Calculated properties

Q: What does r2SCAN meta-GGA give for VIrSi (Pnma, No. 62)?
A: The TDDFT reflectance at 58.4 nm is 22.0 %, the TDDFT reflectance at 30.4 nm is 0.48 %, the TD-DFT optical penetration depth δp at λ = 58.4 nm is 8.4 nm and the TD-DFT optical penetration depth δp at λ = 30.4 nm is 19.8 nm.

Q: What does r2SCAN meta-GGA give for K₂LiCaAu (P4/nmm, No. 129)?
A: The TDDFT reflectance at 58.4 nm is 0.60 %, the TDDFT reflectance at 30.4 nm is 0.41 %, the TD-DFT optical penetration depth δp at λ = 58.4 nm is 33.7 nm and the TD-DFT optical penetration depth δp at λ = 30.4 nm is 33.5 nm.

Task: estimate the DFT-LDA result for MnOsB₄ (P6̄m2, No. 187).
Answer: TDDFT reflectance at 58.4 nm 40.6 %, TDDFT reflectance at 30.4 nm 1.44 %, TD-DFT optical penetration depth δp at λ = 58.4 nm 5.8 nm and TD-DFT optical penetration depth δp at λ = 30.4 nm 30.0 nm

Task: estimate the DFT-LDA result for Cs2MgBeCl6 (Fm-3m).
Answer: TDDFT reflectance at 58.4 nm 16.4 %, TDDFT reflectance at 30.4 nm 0.45 %, TD-DFT optical penetration depth δp at λ = 58.4 nm 8.8 nm, TD-DFT optical penetration depth δp at λ = 30.4 nm 149.7 nm and 1/e absorption depth at 30.4 nm normalised to that at 58.4 nm 16.9